Calculated properties

compound, system, theory, remark, energy of segregation from the same kind of site in bulk CuAl₂ to the most stable site (negative if bound) [eV]
θ-CuAl₂ (112)[11̄0] STGB containing Ru substituted for Cu, solute coverage of 1.21 nm⁻², RPBE, not checked against measurements; may include another fault beside the boundary; a lower structure may exist, -0.82